Calculated properties

crystal  system  functional  remark  quadrupole coupling C_Q of ¹⁷O [MHz]
low-density amorphous structure of InGaZnO4 at 5.24 grams per cubic centimetre  O atom (bonded to 3 In and 1 Ga; 3.57 Å from the defect) at interstitial H (charge -1; as a hydroxyl; nearest metals Ga at 2.5 Å, In at 2.6 Å, In at 2.8 Å, In at 2.8 Å and In at 3.1 Å)  LAK on r²SCAN geometries  such values missed their lab check; a learned potential made the glass; metals trap two of the electrons, and in HSE06 such forms are almost never as stable as charge +1  2.32